Simulation summary

According to PBEsol+DMFT, a neutral H vacancy (next to 1 P) in K2H6CoP2O8 (C2/m) (38-atom cell) has a largest screened d-shell local moment in the paramagnetic phase of 2.864 μB and a maximum instantaneous local moment of a d shell of 2.888 μB.
At the HSE level, a neutral hydrogen interstitial (Hᵢ) in orthorhombic Ba₄Ni (Fdd2, No. 43) (30-atom cell) shows a DOS within ~0.4 eV of E_F of 0.729 states/eV per atom.
According to r²SCAN, a hafnium substitutional on silver (Hf_{Ag}) in tetragonal silver gallium ditelluride (I-42d, No. 122) (1 in 8) (remark: doubtful: the moment doesn't fit the electron count, so bands are partly filled on this k-mesh) has a calculated largest energy gap near the Fermi level of 0.522 eV and a calculated energy gap between occupied and unoccupied states of 0.000 eV. In the lab, undoped AgGaTe2 (chalcopyrite, I-42d) shows a band gap of 1.32 eV (298 K, direct).
According to r²SCAN, a titanium substitutional on chromium (Ti_{Cr}) in tetragonal MgMnCr₄Se₈ (I-4m2, No. 119) (1 in 8) has a calculated largest energy gap near the Fermi level of 0.320 eV and a calculated energy gap between occupied and unoccupied states of 0.116 eV.
According to DFT-LDA, rhombohedral CaBi₂O₄ (R-3m, No. 166) has a hole effective mass m_h* harmonically averaged over directions of 1.606 m0, an elastic stiffness c11 of 140.2 GPa, an elastic stiffness c12 of 118.0 GPa, an elastic stiffness c13 of 34.32 GPa and an elastic stiffness c33 of 64.38 GPa.
According to r²SCAN, RuC2 (Pmmn) has an average volume per atom of 10 Å³ per atom.
According to GGA-PBEsol, a cobalt substitutional on iridium (Co_{Ir}) in cubic Sc₂Ir (Fd-3m, No. 227) (1 in 8) has a DOS within ~0.4 eV of E_F of 0.819 states/eV per atom.
According to r2SCAN+D3(BJ), H6Cd2SeSBr6 (P1) (remark: doubtful: it includes the strain energy of another functional's geometry) has an E_form of -0.6 eV atom⁻¹.
According to OFR2, tetragonal Rb₅AuO₂Te (P4/mmm, No. 123) has an electron effective mass m* of 0.95 m0.
At the r²SCAN level, a neutral native tin interstitial (Snᵢ) in cubic antiperovskite Ba₃SnN (40-atom cell, from the pure elements) shows a defect formation enthalpy ΔH_f of -0.6 eV.
At the MVS level, the (11-20) surface of trigonal MgRh₃In₂ (P-3m1, No. 164) (8.9 Å film) shows an E_vac − E_F of 4.4 eV.
According to HSE, cubic KVCl₆ (F-43m, No. 216) has a cell length a of 9.907 Å, a crystal density of 2.068 g/cc, a mean NN distance of 2.405 Å and a shortest nearest-neighbor distance of 2.247 Å.
According to WC, the (110) surface of tetragonal TiTe₄ (P4/mcc, No. 124) (9.1 Å film) (remark: doubtful: it includes the strain energy of another functional's geometry) has an E_surf of 0.2 J m⁻².
According to HSE03, the (10-10) surface of hexagonal RhZn₂Al₆ (P-62m, No. 189) (6.1 Å film) has an E_vac − E_F of 4.4 eV.
At the r²SCAN level, the (010) surface of InAlPSb (Cc) (8.5 Å film) shows an E_surf of 0.6 J m⁻².
According to PBEsol+SOC, the (110) surface of cubic TiMn₂Sb (Fm-3m, No. 225) (4.2 Å film) (remark: doubtful) has an E_vac − E_F of 4.0 eV.